Calculated properties

According to r²SCAN, Ag2InGaTe4 (No. 82) has a density ρ of 5.84 g cm⁻³, an energy relative to the most stable decomposition products of 2 meV per atom and a cohesive energy Ec of 2.86 eV/atom.
At the r2SCAN+U level, NiMo2O7 (No. 148) shows a density ρ of 3.35 g cm⁻³ and an energy relative to the most stable decomposition products of 23 meV per atom.